{"compound": "bare amorphous Al2O3", "system": "one impact of a neutral 15 eV Ar atom, incident along the normal, aimed at a point 0.1 Å from the highest Al atom, on a line that passes 0.10 Å from Al 0.5 Å below the top and 1.69 Å from O at the top, slab at 0 K, at the moment of the greatest force on the projectile", "method": "r²SCAN molecular dynamics", "remark": "one trajectory, not a mean; a learned potential made the glass", "force on the projectile [eV/Å]": 31.5, "distance from the projectile to the nearest Al atom [Å]": 1.59, "depth of the projectile (below the host's highest atom, negative above it) [Å]": -0.97}
{"compound": "MoS2 in the monolayer limit", "system": "one impact of a neutral 75 eV Ar atom, normal-incidence trajectory aimed 0.1 Å off the highest atom (S), 0.10 Å from S at the top and 1.73 Å from Mo at depth 1.6 Å below the top, slab at 0 K, at the moment the force on the projectile is greatest", "method": "r²SCAN molecular dynamics", "remark": "one trajectory, not a mean", "force on the projectile [eV/Å]": 127.6, "distance from the projectile to the nearest S atom [Å]": 1.23, "depth of the projectile (below the host's highest atom, negative above it) [Å]": -1.02, "kinetic energy of the projectile [eV]": 25.07}